Crystal	System	Method	Remark	Result
an interstitial O2 molecule in amorphous Ga-Zn oxide (Ga:Zn = 1:1)	at a site beside a void where it rests at charge 0 as a triplet O2 molecule, with O bonded to Zn at 2.33 Å, and O bonded to no metal, Fermi level at the conduction band minimum, against O2 gas	HISS	a learned potential made the glass; not checked against measurements, and a related check on crystals missed; without dispersion; one site in one model; includes a lasting rearrangement of the glass	formation energy at charge -2 -2.51 eV
CH₂OH on CO-precovered Ru(0001) (5.9 CO/nm²)	1.02 nm² cell	rev-vdW-DF2	this method missed its lab check on clean surfaces	formation energy relative to CH₄(g), H₂O(g) and H₂(g) 0.61 eV; change in adsorption energy relative to the clean surface (positive = weaker binding) -0.17 eV